Formula  Symmetry  Case  Functional  Remark  Principal ¹¹B hyperfine value (smallest in size) [MHz]  Principal ¹¹B hyperfine value (middle in size) [MHz]  Principal ¹¹B hyperfine value (largest in size) [MHz]  Core-polarization part of the isotropic ¹¹B hyperfine coupling [MHz]
BN  #216  H interstitial neighboring S on the N site, charge +1, spin 1/2, about Cs symmetry, nucleus: B with 3 N at 1.52 to 1.54 Å and 1 S at 1.78 Å, 2.57 Å from the atom with the most spin  HSE  this charge is never the stable one; in a test radical the isotropic part was over 25% off the all-electron value  15.3  16.5  22.0  -1.35
cubic GaAs  -  B on the Ga site neighboring antisite As on the Ga sublattice, charge +1, spin 1/2, about Cs symmetry, nucleus: B with 4 As at 2.13 to 2.16 Å, part of the defect, 2.13 Å from the atom with the most spin  HSE  in a test radical the isotropic part was over 25% off the all-electron value  4.58  4.88  9.09  -0.71
β-SiC  -  B on the Si site neighboring B on the C site, 3C polytype, charge -1, spin 1/2, about C3v symmetry, nucleus: B with 3 Si at 1.93 Å and 1 B at 2.06 Å, part of the defect and with the most spin  HSE  in a test radical the isotropic part was over 25% off the all-electron value  28.4  28.4  104  -30.6